{"compound": "MgAl2TeS6", "space_group": "#15", "system": "for T = 300 K", "method": "DFT (r2SCAN)", "cutoff frequency for 50% of the phonon heat transport [cm-1]": 42, "cutoff frequency for 90% of the phonon heat transport [cm-1]": 161}
{"compound": "Ba2Te3", "space_group": "#2", "system": "for T = 300 K", "method": "r2SCAN+rVV10", "cutoff frequency for 50% of the phonon heat transport [cm-1]": 27, "cutoff frequency for 90% of the phonon heat transport [cm-1]": 77}